Calculated properties

rev-vdW-DF2 predicts that the Zn_Si defect 1.4 Å beneath the Si-terminated MnP-type RhSi(011) surface (lattice parameters b < a < c) has a vertical offset of Zn above the highest atoms of the clean substrate of -1.43 angstrom, a deviation of the zinc atom from the regular lattice position of 0.08 angstrom, a Zn–Rh NN distance of 2.48 angstrom, a Zn–Si NN distance of 2.53 angstrom, a Bader net atomic charge Q(Zn) of 0.29 e and a maximum atomic displacement d_max in the host of 0.16 angstrom.
rev-vdW-DF2 predicts that substitutional Zn at a site 4.6 Å below the Nb(110) surface has a vertical offset of Zn above the highest atoms of the clean substrate of -4.57 angstrom, a deviation of the zinc atom from the regular lattice position of 0.01 angstrom, a Zn–Nb NN distance of 2.84 angstrom, a Bader net atomic charge Q(Zn) of -0.59 e and a maximum atomic displacement d_max in the host of 0.06 angstrom.
rev-vdW-DF2 gives the NiSi(010) slab with one Zn atom substituted at the Ni site 3.3 Å below its Ni/Si-terminated surface (lattice parameters b < a < c) a vertical offset of Zn above the highest atoms of the clean substrate of -3.25 angstrom, a deviation of the zinc atom from the regular lattice position of 0.11 angstrom, a Zn–Si NN distance of 2.39 angstrom, a Zn–Ni NN distance of 2.60 angstrom, a Bader net atomic charge Q(Zn) of 0.08 e and a maximum atomic displacement d_max in the host of 0.20 angstrom.
rev-vdW-DF2 gives Zn in place of one Al atom 5.5 Å below the Al-terminated γ-TiAl(110) surface (indices of the four-atom cell) a vertical offset of Zn above the highest atoms of the clean substrate of -5.55 angstrom, a deviation of the zinc atom from the regular lattice position of 0.01 angstrom, a Zn–Al NN distance of 2.79 angstrom, a Zn–Ti NN distance of 2.83 angstrom, a Bader net atomic charge Q(Zn) of -1.02 e and a maximum atomic displacement d_max in the host of 0.02 angstrom.
rev-vdW-DF2 predicts that Zn in place of one Si atom 4.5 Å below the Si-terminated hexagonal MoSi2(10-11) surface has a vertical offset of Zn above the highest atoms of the clean substrate of -4.55 angstrom, a deviation of the zinc atom from the regular lattice position of 0.03 angstrom, a Zn–Si NN distance of 2.53 angstrom, a Zn–Mo NN distance of 2.62 angstrom, a Bader net atomic charge Q(Zn) of 0.02 e and a maximum atomic displacement d_max in the host of 0.09 angstrom.
rev-vdW-DF2 predicts that Zn in place of one Mo atom 3.0 Å below the Mo(100) surface has a vertical offset of Zn above the highest atoms of the clean substrate of -3.07 angstrom, a deviation of the zinc atom from the regular lattice position of 0.04 angstrom, a Zn–Mo NN distance of 2.72 angstrom, a Bader net atomic charge Q(Zn) of -0.09 e and a maximum atomic displacement d_max in the host of 0.16 angstrom.
rev-vdW-DF2 predicts that substitutional Zn at the Sc site 0.2 Å below the Al/Sc-terminated Al3Sc(111) surface has a vertical offset of Zn above the highest atoms of the clean substrate of 0.36 angstrom, a deviation of the zinc atom from the regular lattice position of 0.60 angstrom, a Zn–Al NN distance of 2.89 angstrom, a Bader net atomic charge Q(Zn) of -0.23 e and a maximum atomic displacement d_max in the host of 0.10 angstrom.
rev-vdW-DF2 gives Zn in place of one Ru atom 0.8 Å below the stepped Ru(10-15) surface a vertical offset of Zn above the highest atoms of the clean substrate of -0.48 angstrom, a deviation of the zinc atom from the regular lattice position of 0.34 angstrom, a Zn–Ru NN distance of 2.68 angstrom, a Bader net atomic charge Q(Zn) of 0.24 e and a maximum atomic displacement d_max in the host of 0.05 angstrom.
rev-vdW-DF2 predicts that Zn in place of one Co atom in the top plane of the ferromagnetic Co(0001) surface has a vertical offset of Zn above the highest atoms of the clean substrate of 0.38 angstrom, a deviation of the zinc atom from the regular lattice position of 0.38 angstrom, a Zn–Co NN distance of 2.52 angstrom, a Bader net atomic charge Q(Zn) of 0.10 e, a change in the slab's magnetic moment of -2.3 μB and a maximum atomic displacement d_max in the host of 0.03 angstrom.
rev-vdW-DF2 gives Zn in place of one Si atom 1.9 Å below the Si-terminated NbSi2(10-12) surface a vertical offset of Zn above the highest atoms of the clean substrate of -2.00 angstrom, a deviation of the zinc atom from the regular lattice position of 0.13 angstrom, a Zn–Si NN distance of 2.52 angstrom, a Zn–Nb NN distance of 2.64 angstrom, a Bader net atomic charge Q(Zn) of -0.18 e and a maximum atomic displacement d_max in the host of 0.11 angstrom.
rev-vdW-DF2 predicts that the CoSi(100) slab with one Zn atom substituted at the Co site 3.0 Å below its Co/Si-terminated surface has a vertical offset of Zn above the highest atoms of the clean substrate of -2.90 angstrom, a deviation of the zinc atom from the regular lattice position of 0.17 angstrom, a Zn–Si NN distance of 2.45 angstrom, a Zn–Co NN distance of 2.54 angstrom, a Bader net atomic charge Q(Zn) of 0.19 e and a maximum atomic displacement d_max in the host of 0.32 angstrom.
rev-vdW-DF2 gives Zn in place of one Ir atom 4.4 Å below the Ir(111) surface a vertical offset of Zn above the highest atoms of the clean substrate of -4.41 angstrom, a deviation of the zinc atom from the regular lattice position of 0.01 angstrom, a Zn–Ir NN distance of 2.74 angstrom, a Bader net atomic charge Q(Zn) of 0.59 e and a maximum atomic displacement d_max in the host of 0.02 angstrom.